Simulation summary

r²SCAN predicts that Mg2SnSiN4 (I-42m) (at 2 GPa) has a calculated Eg^dir of 2.435 eV.